Measurements on unstrained Ca2SnO4 (Pbam) find a band gap of 5.05 eV. With hybrid DFT (HSE06), we obtain for calcium orthostannate (space group Pbam) ((001) biaxial strain, ε = +3%) a calculated lowest direct bandgap of 4.431 eV, a strain energy per atom of 18.69 meV atom⁻¹ and a ⟨σ∥⟩ (tension positive) of 7.328 GPa.
With hybrid DFT (HSE06), we obtain for Ta2VMoGa2 (space group P-4m2) (on the lattice of Hf2VMoGa2) a calculated electronic band gap of 0.0 eV.
With DFT (r2SCAN), we obtain for ordered Sr0.5Ca0.5BiO3 (space group R3) ((10-10) biaxial strain, ε = -1.5%) a calculated electronic band gap of 2.5 eV.
Calculations on ZrHf2S4Te2 (space group P3m1) with vdW-DF3-opt2 yield a calculated electronic band gap of 0.0 eV.
With PET-MAD-S 1.6 (machine-learned potential), we obtain for SiSn (space group Cm) a direction-averaged lattice contribution to the thermal conductivity at 300 K of 17.57 W/mK and an average lattice thermal conductivity of the isotopically pure crystal at 300 K of 19.13 W/mK.
With WC, we obtain for LuBaO6Br (space group P312) a calculated electronic band gap of 0.6 eV.
With DFT-PBEsol, we obtain for AlNbSc2C (space group P4/mmm) a B0 of 133 GPa.
As measured, unstrained AlPO4 (phase not stated) has an optical gap of 8.1 eV. Calculations on cristobalite-type aluminum orthophosphate (space group I-4) (+0.75% uniaxial strain parallel to [100]) with hybrid DFT (HSE06) yield a calculated electronic band gap of 7.5 eV.